With SOGGA, we obtain for Cu<sub>2</sub>Y<sub>3</sub> (space group Cmmm) a density of states within about 0.2 eV of the Fermi energy of 1.008 states/eV per atom.
With TM, we obtain for SrSnC (space group P4/nmm) (on the lattice of SrSnN) a density of states within about 0.2 eV of the Fermi energy of 0.373 states/eV per atom.
With TM, we obtain for AlBa<sub>2</sub>Ge (space group R3m) a density of states within about 0.2 eV of the Fermi energy of 0.925 states/eV per atom and an average electron speed at the Fermi level of 2.966 10⁵ m/s.
Calculations on BN<sub>3</sub>Ti<sub>4</sub> (space group Pm-3m) (lattice parameters set to Zr<sub>4</sub>BN<sub>3</sub> values) with r2SCAN yield a density of states within about 0.2 eV of the Fermi energy of 0.472 states/eV per atom.
Calculations on LaAu (space group Cmcm) with r2SCAN yield a density of states within about 0.2 eV of the Fermi energy of 0.690 states/eV per atom, an average electron speed at the Fermi level of 4.694 10⁵ m/s, a Drude plasma energy ħω_p averaged over directions of 4.052 eV and a ⟨ρλ⟩ (orientational average) of 16.99 10⁻¹⁶ Ω m².
Calculations on YPt3Ge (space group P4mm) with WC yield a density of states within about 0.2 eV of the Fermi energy of 0.420 states/eV per atom.
Calculations on CsCl-type cobalt monosilicide (space group Pm-3m) (under biaxial strain of -1.5% in the (001) plane) with r2SCAN+SOC yield a density of states within about 0.2 eV of the Fermi energy of 0.475 states/eV per atom, a maximum local spin moment of 0.866 Bohr magnetons and a maximum absolute local orbital moment of 0.015 Bohr magnetons.
Calculations on CSi<sub>7</sub> (space group P-4m2) (under biaxial strain of +1% in the (001) plane) with r2SCAN (remark: doubtful: the average over energy may be far from the value at the Fermi level itself, and can even change the other way) yield a density of states within about 0.2 eV of the Fermi energy of 0.024 states/eV per atom.
With HSE06, we obtain for NiAu2In4 (space group R-3m) a density of states within about 0.2 eV of the Fermi energy of 0.362 states/eV per atom.
With r2SCAN, we obtain for Ga<sub>5</sub>Hf<sub>2</sub>Zn (space group Cmmm) a density of states within about 0.2 eV of the Fermi energy of 0.400 states/eV per atom.
Calculations on Sc2GeC (space group R3m) with r2SCAN+SOC yield a density of states within about 0.2 eV of the Fermi energy of 0.222 states/eV per atom and an average electron speed at the Fermi level of 7.245 10⁵ m/s.
Calculations on InPt<sub>4</sub>Y (space group F-43m) with vdW-DF-cx yield a density of states within about 0.2 eV of the Fermi energy of 0.560 states/eV per atom.
Calculations on Al<sub>2</sub>PdPt (space group P4/mmm) (lattice parameters set to Mg<sub>2</sub>PtPd values) with LDA yield a density of states within about 0.2 eV of the Fermi energy of 0.405 states/eV per atom and an average electron speed at the Fermi level of 7.006 10⁵ m/s.
Calculations on CuGaMn (space group P6<sub>3</sub>/mmc) with WC yield a density of states within about 0.2 eV of the Fermi energy of 0.574 states/eV per atom, a spin polarization P close to the Fermi level of -31.91 % and a maximum local spin moment of 2.866 Bohr magnetons.
Calculations on AgSn<sub>2</sub> (space group Fm-3m) (lattice parameters set to CuSn<sub>2</sub> values) with rSCAN (remark: doubtful) yield a density of states within about 0.2 eV of the Fermi energy of 0.407 states/eV per atom and an average electron speed at the Fermi level of 11.99 10⁵ m/s.
Calculations on Pd<sub>2</sub>PtTi (space group P4/mmm) with HSE06 yield a density of states within about 0.2 eV of the Fermi energy of 0.212 states/eV per atom, an average electron speed at the Fermi level of 3.841 10⁵ m/s, an isotropic shear modulus μ (Hill approximation) of 106.7 GPa, an E<sub>Hill</sub> of 275.6 GPa, a second-order elastic constant C<sub>11</sub> of 324.0 GPa and a second-order elastic constant C<sub>12</sub> of 184.4 GPa.
With SCAN, we obtain for CaLa<sub>2</sub>Mg (space group P4mm) a density of states within about 0.2 eV of the Fermi energy of 1.151 states/eV per atom and an average electron speed at the Fermi level of 3.017 10⁵ m/s.
With r2SCAN+SOC, we obtain for Al<sub>5</sub>AsNb<sub>3</sub> (space group C2) a density of states within about 0.2 eV of the Fermi energy of 0.310 states/eV per atom.
Calculations on HfMo<sub>5</sub> (space group P4/mmm) with r2SCAN-L yield a density of states within about 0.2 eV of the Fermi energy of 0.533 states/eV per atom.
Calculations on LaMoO<sub>6</sub>Ra<sub>2</sub> (space group Fm-3m) (under biaxial strain of -0.5% in the (001) plane) with HSE06 yield a density of states within about 0.2 eV of the Fermi energy of 0.322 states/eV per atom, an elastic strain energy of 0.728 meV/atom and a ⟨σ<sub>∥</sub>⟩ (tension positive) of -1.470 GPa.
Calculations on AlBiIn<sub>2</sub>P<sub>2</sub> (space group P-3m1) with HSE06 yield a density of states within about 0.2 eV of the Fermi energy of 0.286 states/eV per atom.
With r2SCAN, we obtain for AgPt (space group P4/nmm) a density of states within about 0.2 eV of the Fermi energy of 0.773 states/eV per atom, an average electron speed at the Fermi level of 4.503 10⁵ m/s, a Drude plasma energy ħω_p averaged over directions of 6.137 eV, an in-plane Drude plasma frequency of 6.829 eV, a free-carrier plasma energy in the c direction of 4.440 eV and a ⟨ρλ⟩ (orientational average) of 8.976 10⁻¹⁶ Ω m².
Calculations on β1-Cu3Al (space group Fm-3m) (+2% biaxial strain in the (111) plane) with PBEsol+D3(BJ) yield a density of states within about 0.2 eV of the Fermi energy of 0.263 states/eV per atom, an average electron speed at the Fermi level of 11.79 10⁵ m/s, an elastic strain energy of 10.84 meV/atom and a ⟨σ<sub>∥</sub>⟩ (tension positive) of 7.357 GPa.
Calculations on VZn<sub>2</sub> (space group P6/mmm) (lattice parameters set to VCu<sub>2</sub> values) with PBEsol yield a density of states within about 0.2 eV of the Fermi energy of 0.943 states/eV per atom, an average electron speed at the Fermi level of 3.404 10⁵ m/s, a spin polarization P close to the Fermi level of 25.60 %, a maximum local spin moment of 0.878 Bohr magnetons, a Drude plasma energy ħω_p averaged over directions of 5.646 eV and an in-plane Drude plasma frequency of 4.309 eV.